## isolated neutral O–Re atom pair, lowest state found, referenced to the free atoms
scalar-relativistic CCSD(T) results
remark: not checked against measurements
interatomic potential at 0.6 Å: 477.4 eV
interatomic potential at 0.7 Å: 261.9 eV

## aqueous-phase Ge–Ge cleavage reaction of Ge(GeH3)(OH)2-GeH3 (a cluster model for Ge) with HF, 3 additional explicit water molecules, 1 M etchant, direct pathway without an adduct, not the lowest path found
r2SCAN-D4/SMD//B3LYP-D4 results
remark: this method missed its lab check; ωB97M-V's barriers for Ge and SiGe are far above those from measured etch rates
largest free energy barrier at 25 °C measured from the reactants or any preceding minimum: 127.8 kJ mol⁻¹

## antipolar o-Hf0.5Zr0.5O2 (Pbca) with Ge substituted at 6.25% of the cation sites, epitaxially strained to the (111) plane of the polar phase at +1% biaxial strain, in its own lowest-energy orientation, single Hf15Zr15Ge2O64 SQS
r2SCAN+rVV10 results
ECN(O): 3.3
average bond length lav of O: 2.128 Å

## interstitial H in amorphous In-Ga-Zn oxide (In:Ga:Zn = 2:2:1), 168-atom sample no. 6
HISS results
remark: a learned potential made the glass; the activation energy is too high, to judge by measurements; corrected for the glass's own relaxation
long-range diffusion barrier relative to the most stable site, q = +1: 1.33 eV

## model 2 of the a-SiO2/a-InGaZnO4 interface with a nearby oxygen vacancy, 6.4 Å into the amorphous InGaZnO4 from interface 2, total charge 0, reaction: the O vacancy + H2 → 2 H on its cations
RPBE results
remark: one path at one site in one model; not checked against measurements
transition-state energy, ETS, with the bare neutral site and H2 in the gas phase as the energy zero: 2.20 eV
final-state energy on the reaction path, measured from the unreacted neutral site and isolated H2: 1.12 eV

## clean TiN(100), MoO2Cl2 adsorbed on a full inhibitor layer of diethyl sulfide (bound by Et2S → C2H5S* + C2H5*; 2.2 per nm²), less one molecule per cell,, slab cell with a surface area of 1.78 nm²
transition-state theory on optB88-vdW//r2SCAN+rVV10 results
remark: not checked against measurements; with estimated vibrations
Arrhenius activation energy for molecular desorption (400 °C): 3.96 eV
log10 of the rate coefficient for molecular desorption in s⁻¹ at 250 °C: -19.1
log10 of the rate coefficient for molecular desorption in s⁻¹ at 400 °C: -10.5
log10 of the rate coefficient for molecular desorption in s⁻¹ at 550 °C: -5.1

## HCl/Si(100)-(2×1)-Cl (one Cl bonded to each dimer atom), coverage 0.85 × 10¹⁴ cm⁻², molecular state
r2SCAN+rVV10 results
distortion energy of the surface on adsorption: 0.00 eV
deformation energy of the adsorbate: 0.00 eV
adsorbate-surface interaction energy relative to the deformed fragments: -0.16 eV
E_ads,nl (nonlocal dispersion part of the adsorption energy): -0.08 eV
ZPE change on adsorption: 0.02 eV
largest harmonic wavenumber of the adsorbed species: 2929 cm-1

## gas-phase reaction [Ge(NH2)2]2 → 2 Ge(NH2)2
a collision-limit estimate on CCSD(T)//PBE0-D3(BJ) results
remark: not checked against measurements
upper bound on log10(k∞/s⁻¹) at 200 °C: 10.5
upper bound on log10(k∞/s⁻¹) at 300 °C: 12.0
upper bound on log10(k∞/s⁻¹) at 400 °C: 13.0

## reaction GaH2Cl(g) → GaHCl(g) + H(g)
r2SCAN-D4//ωB97X-D3(BJ) results
remark: not checked against measurements
bond dissociation energy D_0: 3.20 eV

## HfZrO4 (Pc), N on O's site next to a vacancy of O, polar orthorhombic phase, Hf and Zr in alternate (001) planes, charge 0, spin 1/2, on the O site with 1 Hf and 2 Zr at a mean 2.11 Å and the O site with 2 Hf and 2 Zr at a mean 2.19 Å, about C1 symmetry, nucleus: O with 2 Zr at 2.06 to 2.13 Å and 1 Hf at 2.14 Å, 2.13 Å from the atom with the most spin
HSE06 hybrid DFT results
Np↑ − Np↓ in the atom's PAW sphere: 0.012 electrons

## amorphous indium gallium zinc oxide with an atomic ratio of In:Ga:Zn = 3:1:1, In atom (bonded to 5 O; 3.62 Å from the defect) at an O vacancy (charge 0; the missing O was bonded to 3 In; nearest metals In at 1.7 Å, In at 2.0 Å, In at 2.6 Å, Zn at 3.3 Å and In at 3.6 Å)
r2SCAN meta-GGA results
remark: such values missed their lab check, which had only other elements; a learned potential made the glass
quadrupole coupling constant C_Q of ¹¹⁵In: -267 MHz
asymmetry ηQ of the quadrupole coupling tensor: 0.62

## O-site F in amorphous In-Zn mixed oxide ([In]:[Zn] = 1:5), O site, d(O–Zn) = 1.94, 1.94, 2.03, 2.14 Å in the pristine structure
HSE06 hybrid DFT results
remark: a learned potential made the glass; not checked against measurements; one site in one model
O vacancy filling energy relative to ½F2 (q = 0 empty, q = +1 filled, EF at the CBM, negative if exothermic): -4.78 eV
O vacancy filling energy relative to ½F2 (q = +2 empty, q = +1 filled, EF at the CBM, negative if exothermic): -4.02 eV

## Os (osmium) (No. 194), unsupported (0001) film with a thickness of 0.22 nm, made, 1 monolayer
r2SCAN meta-GGA results
remark: this method missed its lab check on elements' work functions; the relaxation wasn't fully converged; magnetic here, unlike the bulk, perhaps spuriously
work function: 5.57 eV

## Mo2N (fcc metal with ordered N in half of its octahedral holes)(001) / bcc W(110) junction, written bottom/top, 3:8 surface unit cells matched, mismatch strain up to 2.7%, each crystal twisted by 8° from the previous one (close-packed rows)
r2SCAN meta-GGA results
remark: this method missed its lab check; an idealized interface; it has moments that may be an artifact
adhesion energy of tungsten on Mo2N: 4.05 J/m²

## corundum (aluminum oxide), interstitial chromium (Cr_i), best-case growth conditions for incorporation, μ_Cr = 0 eV with the elemental standard state as zero
r2SCAN with HSE06 band edges results
remark: a lower state may be missing; the defect may not keep this charge in a larger cell; an unsure finite-size correction; not checked against measurements
defect formation energy at the valence band maximum (q = +5): -7.38 eV

## m-hafnia, aluminum substituting for hafnium (AlHf), charge 0, spin 1/2, about C1 symmetry, nucleus: O with 1 Al at 2.10 Å and 2 Hf at 2.29 Å, with the most spin
HSE06 hybrid DFT results
remark: a lower, rearranged state exists
¹⁷O isotropic hyperfine coupling constant: -50.0 MHz
anisotropic part b of the ¹⁷O hyperfine interaction (A∥ = a_iso + 2b): -128 MHz
oxygen-17 quadrupole coupling constant (QCC): -14.4 MHz
asymmetry of the EFG tensor: 0.25
N↑ − N↓ in the atom's Voronoi cell: 0.876 electrons
site-projected net spin of s character (PAW sphere): 0.013 electrons

## amorphous In-Zn oxide (In:Zn = 1:3), In atom (bonded to 5 O; 3.72 Å from the defect) at an O vacancy holding two H (charge +2; as one H on metal and a hydroxyl; the missing O was bonded to 1 In and 3 Zn; nearest metals Zn at 1.9 Å, Zn at 1.9 Å, In at 2.4 Å, Zn at 2.5 Å and Zn at 3.0 Å)
LAK on r2SCAN geometries results
remark: such values missed their lab check, which had only other elements; a learned potential made the glass; the sign means little, as η is near 1
quadrupole coupling constant C_Q of ¹¹⁵In: 267 MHz

## amorphous InGaZnO4, Zn atom (bonded to 5 O; 3.44 Å from the defect) at interstitial H (charge -1; as H on metal; nearest metals Zn at 1.7 Å, Ga at 1.9 Å, In at 3.0 Å, In at 3.3 Å and Zn at 3.4 Å)
r2SCAN meta-GGA results
remark: such values missed their lab check; a learned potential made the glass; usually not the lowest form at this charge
electric quadrupole interaction constant C_Q(⁶⁷Zn): 21.3 MHz
asymmetry ηQ of the quadrupole coupling tensor: 0.84

## Ir(111) with 1.0×10¹⁴ Cl/cm² on its terrace, etch step *IrCl2 + *Cl → IrCl3(g) (the Ir is an adatom, and takes Cl from the terrace), A = 1.02 nm² per surface cell
rev-vdW-DF2//r2SCAN+rVV10 results
remark: not checked against measurements; the initial surface has a lower form
reaction energy, final state the adsorbed product in its most stable form found: -0.03 eV

## TiO2:Sc (α-PbO2 structure, 2 Sc_Ti and 1 V_O in the 16-f.u. cell), most favorable arrangement found, P1 symmetry, no external stress
r2SCAN+rVV10 results
remark: not checked against measurements; the α-PbO2-type cell's phonons weren't tested
mean distance between titanium and its coordinating neighbours: 1.928 Å
effective co-ordination number of titanium: 5.3
mean distance between scandium and its coordinating neighbours: 2.103 Å
effective co-ordination number of scandium: 5.8

## (10-10) face of AlN whose topmost Al atoms each carry one NH2 and whose topmost N atoms each carry one H, band of the symmetric Si-C stretch of CH3 bonded to Si (mixed with the wag of NH2 bonded to Al; one mode per cell) at the reacting site after the step N-H* + SiMe3(NMe2) → N-SiMe3* + HNMe2, A_cell = 0.9 nm²
rev-vdW-DF2 results
remark: not checked against measurements; the product may have lower forms; less sure, as it couples to atoms that were held
absolute IR intensity A per cell (E-field perpendicular to the surface): 1.2 km/mol

## bare Ru(0001), C atom (bonded to 3 F and C) of intact adsorbed CF3COOH, coverage 0.99 per nm²
r2SCAN+rVV10 results
min. C-F bond distance: 1.34 Å
largest bonded C–F distance: 1.35 Å
C–C bond length: 1.53 Å
height z (z = 0 at the top heavy atom of the adsorbate-free surface): 3.1 Å

## gaseous [Mg(iPr)2]2
PBE0-D3(BJ) results
shortest Mg–C bond distance between the central atom and a ligand: 2.113 Å
d_max(Mg-C), center to ligand: 2.274 Å
q_IAO of the central Mg: 1.43 e
atoms-in-molecules (AIM) charge of the central Mg atom: 1.61 e
internuclear distance between the central atoms: 2.663 Å

## an O vacancy near the interface of Si4O5N2 on Si(001), 4.7 Å into the amorphous Si4O5N2 from interface 1, total charge 0, reaction: among the atoms of Si-Si + a free H atom, a step that forms Si-H
HISS results
remark: one path at one site in one model; the start was held apart, and is no minimum; not checked against measurements
energy of the initial state relative to the neutral site alone and a free H atom: 0.06 eV

## InP (indium(III) phosphide) (No. 216), ordered S-for-P substitution (1 per 8 P sites), cell formula In8P7S, SG F-43m, charge 0, shear plane (111), shear direction [11-2], other σij = 0
r2SCAN meta-GGA results
shear stress (true) at 21% applied shear strain: 2.25 GPa
shear stress (true) at 24.5% applied shear strain: 2.47 GPa
shear stress (true) at 28% applied shear strain: 2.66 GPa
shear stress (true) at 31.5% applied shear strain: 2.82 GPa
shear stress (true) at 35% applied shear strain: 2.96 GPa
shear stress (true) at 38.5% applied shear strain: 3.06 GPa

## unsupported (001) nanosheet comprising 6 cationic layers of t-ZrO2 (P42/nmc), orientation given for a 3.6 × 3.6 × 5.2 Å bulk cell, each surface carrying 2 adsorbed NH3 per 26 Å²
r2SCAN+rVV10 results
remark: not checked against measurements; it may have no barrier to the lower form; only metastable
average Bader charge on the cations of cation plane 1, counting inwards from the surface (mean of the two sides): 2.64 e
average Bader charge on the cations of cation plane 2, counting inwards from the surface (mean of the two sides): 2.67 e
average Bader charge on the cations of cation plane 3, counting inwards from the surface (mean of the two sides): 2.68 e

## a 5-atom Ta cluster on bare MgO(100), lowest heaped or upright form
r2SCAN+rVV10 results
shortest Ta-Ta distance in the cluster: 2.51 Å
nearest-neighbour distance to surface O: 2.18 Å
sum of the Bader charges of the cluster atoms: -0.11 e
Hirshfeld net spin population N↑ − N↓ of the cluster: 0.8 μB
E_adh (vs. isolated cluster at its as-adsorbed geometry, positive if bound): 5.28 eV

## AlBrCl2 adsorbed on Al-terminated Al3Ti(110)
RPBE//rev-vdW-DF2 results
remark: the same calculation in rev-vdW-DF2 missed its lab check on binding energies
harmonic-oscillator adsorption free energy at 10 Pa, 200 °C: 0.08 eV
harmonic-oscillator adsorption free energy at 10 Pa, 300 °C: 0.35 eV
harmonic-oscillator adsorption free energy at 10 Pa, 400 °C: 0.60 eV

## the gas-phase dissociative ionization e⁻ + SiEt3 → SiEt2⁺ + C2H5 + 2 e⁻
ωB97M-V//ωB97X-D3(BJ) results
remark: not checked against measurements
reaction threshold energy from thermochemistry at 0 K: 9.93 eV

## amorphous indium gallium zinc oxide with an atomic ratio of In:Ga:Zn = 1:2:1, 12 O atoms (those within 4 Å of the defect) at an O vacancy (charge +2; the missing O was bonded to 3 Ga; nearest metals Ga at 2.0 Å, Ga at 2.1 Å, Ga at 2.2 Å, Zn at 2.7 Å and Zn at 3.1 Å)
r2SCAN meta-GGA results
remark: not checked against measurements; a learned potential made the glass; without the cell's charged background, about 0.2 eV higher per unit of positive charge
average defect-induced change in the initial-state O 1s binding energy of the same atoms: 0.03 eV

## PtCu3 (No. 221)
TASK results
remark: not checked against measurements
ballistic conductance per unit area across the (001) plane: 0.811 ×10¹⁵ S/m²
ballistic conductance per unit area across the (110) plane: 0.884 ×10¹⁵ S/m²
ballistic conductance per unit area across the (111) plane: 0.888 ×10¹⁵ S/m²
ballistic conductance per area, mean over all planes: 0.861 ×10¹⁵ S/m²

## gas-phase reaction Hf(CH3O)(MeCp)2(CH3) + Si(NH2)4 → Hf(NHSi(NH2)3)(CH3O)(MeCp)2 + CH4, second reactant: a molecular model of an amino group; surface modeled: silicon nitride
ωB97X-D3(BJ) results
ΔS‡ (298 K, 1 bar, singlet path, vs. separated reactants): -200.6 J/(mol K)
ΔZPVE from the separated reactants to the singlet TS: -4.1 kJ mol⁻¹